Computed values

α-cristobalite SiO$_2$(101) with 4.9 Q³ silanols/nm², C atom (in C8H24N4Ta; bonded to 3 H and N; one of 8 alike) of the adsorbed product of the step O-H* + Ta(NMe2)5 → O-Ta(NMe2)4* + HNMe2, coverage 0.61 per nm² | r²SCAN ΔSCF on r²SCAN+rVV10 geometries (remark: not checked against measurements; the product may have lower forms) | core-level C 1s binding-energy shift (relative to C bonded to 3 H and N in gaseous Ta(NMe2)5) 0.46 eV | initial-state part of the C 1s shift (relative to C bonded to 3 H and N in gaseous Ta(NMe2)5) 0.89 eV | final-state (screening) part of the C 1s shift (relative to C bonded to 3 H and N in gaseous Ta(NMe2)5) -0.43 eV
Ru(0001) with a quarter monolayer of atomic oxygen adsorbed at hcp hollows in a (2×2) arrangement, C atom (bonded to 3 H and C; one of 2 alike) of intact adsorbed acetone, coverage 0.99 per nm² | RPBE ΔSCF on r²SCAN+rVV10 geometries (remark: not checked against measurements) | core-level C 1s binding-energy shift (relative to C bonded to 3 H and C in gaseous acetone, after adding the adsorbate-free surface's work function) -1.09 eV